At the hybrid DFT (HSE06) level, a substitutional chlorine impurity (Cl_O) in low-density (5.53 g cm⁻³) amorphous InGaZnO4 (at EF = E_CBM, against ½Cl2 and ½O2) (remark: a learned potential made the glass; not checked against measurements; some of its traps are shallow in r2SCAN, and may ionise in a larger cell) shows a standard deviation of the formation energy over sites, charge state -1 of 0.66 eV.
According to HSE06 (relaxed in HSE06), one H atom captured in an O vacancy in a-InGaZnO_x (In:Ga:Zn = 5:1:6) (at EF = E_CBM, against ½O2 and ½H2) (remark: a learned potential made the glass; not checked against measurements) has a standard deviation of the formation energy over sites, charge state +1 of 0.29 eV.